Simulation summary

HISS gives a Ge dangling bond (backed by three Ge) near the interface of HfO2 on Ge(001) (0.7 Å into the Ge from interface 2, the lower (001) face of Ge against HfO2, total charge -1, reaction: Ge-H + H in a bond of the channel → bare Ge + H2) (remark: one path at one site in one model; the bonds that change differ from those named; not checked against measurements) an energy of the initial state relative to the neutral dangling bond alone, H2 in the gas and an electron at the conduction edge of Ge of 0.02 eV, an energy of the transition state relative to the neutral dangling bond alone, H2 in the gas and an electron at the conduction edge of Ge of 1.03 eV and an energy of the final state relative to the neutral dangling bond alone, H2 in the gas and an electron at the conduction edge of Ge of -0.71 eV.